DFT results

compound  space group  functional  result  measured
Co₂Fe₂Li₃O₈  C2/m  PBE+U  site magnetic moment (max.) 3.89 μ_B; saturation magnetic polarisation Js 0.00 T; energy gain of the FM state over the most stable alternative spin configuration -28 meV per magnetic atom  -
Cl₂SV₂  R3m  HSE  site magnetic moment (max.) 2.41 μ_B; saturation magnetic polarisation Js 0.00 T; energy gain of the FM state over the most stable alternative spin configuration -156 meV per magnetic atom  -
K₃P₇S₁₉  P1  DD-r2SCANH  calculated band gap 3.33 eV  -
InLiSe₂  Pna2₁  HSE  calculated band gap 2.64 eV  band gap 2.83 eV (298 K)
Cl₆LiMnW  C2  r2SCAN+U  calculated minimum direct energy gap 4.30 eV  -
EuNa₅O₄  P4̄2m  r²SCAN  heat of formation -1.65 eV/atom  -
CsFeMoF6  C2  r2SCAN+U  site magnetic moment (max.) 3.40 μ_B; saturation magnetic polarisation Js 0.00 T; energy gain of the FM state over the most stable alternative spin configuration -15 meV per magnetic atom  -
N₅Ta₄V  P6₃/mmc  r²SCAN  mean atomic volume 10.4 A^3/atom  -